Computed values

At the r2SCAN+rVV10 level, Na3NbO4 (space group C2/m) shows a net magnetic moment μ of 0.00 μ_B/atom. At the HSE06 with spin-orbit coupling where it matters, at 300 K level, double perovskite Ba2ScTaO6 (space group No. 225) shows a HSE06 electron DOS mass of 1.16 m_0. At the r2SCAN+rVV10 level, Ti2RuIr (space group No. 225) shows a formation energy from the elements of -0.86 eV atom⁻¹. At the r2SCAN+rVV10 level, La3AgSiS7 (space group P63) shows a net magnetic moment μ of 0.00 μ_B/atom. According to r²SCAN, the (001) surface of ZrGe (space group Pnma) has a specific surface energy of 1.41 J/m2. At the r²SCAN level, the (103) face of UCoAs2 (space group No. 129) shows a specific surface energy of 1.21 J/m2. At the the study of doping limits (r2SCAN, against HSE06's band edges) level, K2HgGeTe4 (space group No. 121) shows an n-type Fermi-level pinning position below the conduction band edge of -0.22 eV. According to r²SCAN, the (0001) face of CeNiGe (space group No. 194) has a work function φ of 1.82 eV.